DFT results

layered hexagonal (held flat) ZnO with Mn on 8.33% of the cation sites, stress-free, one quasi-random Zn44Mn4O48 cell by GGA-PBEsol (remark: not checked against measurements) -> lattice constant a 3.422 Å, lattice constant c 4.487 Å
interstitial Ta in amorphous In2O3, EF halfway between the valence and conduction band edges by HSE06 on r2SCAN geometries (remark: not checked against measurements; a learned potential made the glass; the cell was lower at charge +3 and +4, which isn't counted) -> most stable charge state 5 e